Formula	Symmetry	Case	expt.	Functional	Remark	Result
ZnPt<sub>5</sub>As	P4/mmm	neutral Zn antisite on the As site, pure-element reservoirs, 28-atom supercell	-	DFT-r2SCAN	-	E<sub>form</sub> 0.77 eV
TiTaC	R3m	neutral C vacancy (site 1 of 2), 24-atom cell	-	DFT-r2SCAN	-	DOS within ~0.4 eV of E<sub>F</sub> 0.597 states/eV per atom
VInMgCl<sub>6</sub>	P312	(11-20) slab, 9.5 Å thick film	-	optB88-vdW	-	electron affinity (EA) 5.58 eV
V6WGe	Amm2	neutral V vacancy (site 1 of 4), 32-atom cell, from the pure elements	-	PET-MAD-S 1.6 (machine-learned potential)	-	E<sub>form</sub> 2.82 eV
AlCo<sub>6</sub>Fe<sub>5</sub>	Immm	(001) slab, 11.9 Å thick film	-	DFT-HSE06	-	DOS within ~0.2 eV of E<sub>F</sub> 0.136 states/eV per atom; spin polarisation in the vicinity of the Fermi level 97.47 %; maximum local spin moment 3.341 μ_B
GaCuSrN	P4/nmm	(100) slab, 11.2 Å thick film	-	DFT-PBEsol	-	work function φ 2.81 eV
V	-	(0001) slab, thickness ~11 Å, Nb replacing the outermost V atoms	-	vdW-DF2	-	computed band-gap energy 0.00 eV
SnZrS<sub>2</sub>Te<sub>2</sub>	Pm	-	-	r2SCAN+D3(BJ)	-	formation energy per atom -0.86 eV per atom
PtY<sub>5</sub>Se<sub>4</sub>	I4/mmm	-	-	DFT-HSE06	doubtful	DOS within ~0.2 eV of E<sub>F</sub> 0.374 states/eV per atom
Ga<sub>3</sub>P<sub>2</sub>As	P6<sub>3</sub>mc	neutral P vacancy (site 1 of 2), pure-element reservoirs, 36-atom supercell	-	DFT (LDA)	doubtful: it includes the strain energy of another functional's geometry	E<sub>form</sub> 3.56 eV
Al<sub>2</sub>Ga<sub>3</sub>As<sub>4</sub>Sb	Cm	(010) slab, 8.2 Å thick film	-	DFT-HSE06	-	γ<sub>surf</sub> 0.66 J/m²
Mo<sub>3</sub>TiS<sub>6</sub>Se<sub>2</sub>	Pmm2	neutral Mo antisite on the Ti site, simulation box of 48 atoms	-	GFN1-xTB (tight binding)	doubtful: it relaxed to a cell whose proportions differ from the given one's by over 8%	DOS within ~0.4 eV of E<sub>F</sub> 0.490 states/eV per atom
MnFe3Co3	R3m	(11-20) surface, 4.9 Å film	-	DFT-r2SCAN	-	computed band-gap energy 0.00 eV
Pt6Ni5Si	Cmmm	-	-	DFT-r2SCAN	-	a-axis lattice constant 3.866 Å; b 11.60 Å; lattice parameter c 7.029 Å; calculated density 15.72 g/cm3; average nearest-neighbor distance 2.575 Å; minimum atomic pair distance r<sub>min</sub> 2.545 Å
AlAsO<sub>4</sub>	Cmmm	-	AlAsO4 (P3121): formation enthalpy = -1431.1 kJ/mol, or -2.4721 eV/atom (298.15 K)	MACE-MPA-0 (machine-learned potential)	-	formation energy per atom -2.10 eV per atom
Al<sub>8</sub>RhIr<sub>2</sub>	Immm	(001) slab, 17.1 Å thick film	-	HSE12s	-	DOS within ~0.2 eV of E<sub>F</sub> 0.250 states/eV per atom
Os<sub>4</sub>Mo<sub>4</sub>V<sub>5</sub>Ta<sub>3</sub>	P-43m	-	-	SevenNet-l3i5 (machine-learned potential)	-	B<sub>0</sub> 224 GPa
W5Mo3	Pmm2	neutral Mo vacancy (next to 2 Mo and 6 W), 32-atom cell	-	DFT-r2SCAN	-	DOS within ~0.4 eV of E<sub>F</sub> 0.495 states/eV per atom
Mg3YSc3	P63/m	-	-	r2SCAN+D3(BJ)-ATM	-	volume per atom 24.8 Å3/atom
Al<sub>2</sub>AgAu<sub>2</sub>La	P-3m1	(11-20) slab, 11.0 Å thick film	-	r2SCAN+SOC	-	DOS within ~0.2 eV of E<sub>F</sub> 0.475 states/eV per atom
LaTi2Rh2	I4/mmm	Lu substituting for La, 1 in 5	-	r2SCAN+rVV10	-	DOS within ~0.4 eV of E<sub>F</sub> 0.862 states/eV per atom
Ni<sub>7</sub>Co	P-6m2	Ni-site Fe (site 1 of 3), 1 in every 21 substituted	-	DFT-PBEsol	-	a-axis lattice constant 4.908 Å; lattice parameter c 4.007 Å; mean dopant-site bond length (CN = 12) 2.453 Å; relative change in mean atomic volume 0.314 %
Ti<sub>5</sub>Si	Cmmm	(100) slab, 9.8 Å thick film	-	HISS	doubtful: it includes the strain energy of another functional's geometry	γ<sub>surf</sub> 1.92 J/m²
In4AlSb5	I-4	Cd substituting for Al, 1 in 4	-	PET-OMat-S (machine-learned potential)	-	substitution energy E<sub>sub</sub> 0.41 eV
ZrHfSbAs	P-3m1	neutral As vacancy (next to 6 Hf), pure-element reservoirs, 32-atom supercell	-	SOGGA11	doubtful: it includes the strain energy of another functional's geometry	E<sub>form</sub> 4.49 eV
Ag8Al	I4/mmm	(001) surface, 8.1 Å film	-	r2SCAN+SOC	doubtful: the k-mesh, or the interpolation on it, may be too coarse	DOS within ~0.2 eV of E<sub>F</sub> 0.363 states/eV per atom
VLiSe<sub>2</sub>	R3m	(11-20) slab, 6.7 Å thick film	-	DFT (LDA)	-	computed band-gap energy 0.25 eV
Sn<sub>2</sub>Mg	R32	Mg-site In, 1 in every 8 substituted	-	DFT-PBEsol	-	a-axis lattice constant 5.684 Å; lattice parameter c 15.94 Å; mean dopant-site bond length (CN = 12) 3.290 Å; relative change in mean atomic volume 0.777 %
Ga<sub>2</sub>Pd<sub>2</sub>ScLa	P-3m1	(10-10) slab, 11.5 Å thick film	-	BLYP	doubtful: it includes the strain energy of another functional's geometry	γ<sub>surf</sub> 0.99 J/m²
TiW<sub>2</sub>HfSi<sub>4</sub>	Pm	Si-site Sb (site 1 of 4), 1 in every 16 substituted	-	DFT (LDA)	-	DOS within ~0.4 eV of E<sub>F</sub> 0.430 states/eV per atom
Zr<sub>2</sub>Al<sub>4</sub>C<sub>5</sub>	R-3m	-	-	DFT (LDA)	-	DOS within ~0.4 eV of E<sub>F</sub> 0.168 states/eV per atom
NiHf<sub>3</sub>Ge<sub>2</sub>	Pnma	(100) slab, 10.6 Å thick film	-	r2SCAN+rVV10	-	γ<sub>surf</sub> 2.17 J/m²